Calculated properties

Task: estimate the hybrid DFT (HSE06) result for O vacancy close to the Si(111)/SiO2 interface (2.4 Å into the amorphous SiO2 from interface 1, at a site bonded to 2 Si) (remark: one site in one model; one charge is only metastable; its rebonding leaves an atom further out short of a bond; this method missed its lab check).
Answer: thermodynamic charge-state transition energy (+2/0) from the top of the silicon valence band -0.37 eV, trap depth below the Si conduction band, +2/0 transition 1.49 eV, +2/0 CTL referenced to the VBM of amorphous SiO2 3.16 eV and trap level (+2/0) below EC of a-SiO2 4.31 eV

Q: What does TASK give for interstitial H near the interfaces of the HfO2/SiO2 stack on Si(110) (3.4 Å into the Si from interface 1, the upper (110) face of Si against SiO2, bonded to 2 Si at charge +1, bonded to 1 Si at charge -1) (remark: one site in one model; a metastable level in HSE06; the same calculation in HSE06 missed its lab check)?
A: The thermodynamic charge-state transition energy (+1/0) from the top of the silicon valence band is 0.66 eV.